BaCoSiO6 [P312] was studied in PBEsol (remark: not the ground state), where its ΔH_f equals -1.88 eV per atom.

Within HSE06, RuRhPt2Al4 [P4mm] is found to have a ΔH_f of -1.16 eV per atom.

Ba2NaIn [Fm-3m] was studied in LDA, where its ΔH_f equals -0.24 eV per atom.

Mn2RuSi [F-43m] was studied in PET-OMat-S (machine-learned potential), where its ΔH_f equals -0.40 eV per atom.

Within HSE06, Sc2PtO2 [I4/mmm] (remark: doubtful: it includes the strain energy of another functional's geometry) is found to have a ΔH_f of -2.67 eV per atom.

ScIn2BN4 [C2/m] was studied in PET-OMat-S (machine-learned potential), where its ΔH_f equals 0.12 eV per atom.

PdNiCuSi [I-4m2] was studied in PBEsol, where its ΔH_f equals -0.39 eV per atom.

Within PBEsol, YScCu4 [C2/m] is found to have a ΔH_f of -0.19 eV per atom.

Within PET-MAD-S 1.6 (machine-learned potential), Ti2Ru3AgAl2 [I-4m2] is found to have a ΔH_f of -0.65 eV per atom.

BaSn3Te4 [Cmmm] was studied in r2SCAN, where its ΔH_f equals -0.67 eV per atom.

Cs2RuZnC6N6 [Fm-3m] was studied in r2SCAN, where its ΔH_f equals -0.31 eV per atom.

ScZrW4 [F-43m] was studied in vdW-DF3-opt2, where its ΔH_f equals -0.06 eV per atom.